At the r²SCAN level, Pt impurity at the Σ7 (21-30)[0001] symmetric tilt grain boundary in hexagonal close-packed Ru (substituting on the most compressed Ru site, one solute atom per 0.61 nm²) (remark: this method missed its lab check) shows an E_seg relative to a substitutional site in bulk Ru (negative if bound) of 0.11 eV.